Q: What does r²SCAN give for Mn₇Fe₂Co₃Ni₆ (space group P4/mmm)?
A: The compression modulus is 165 GPa.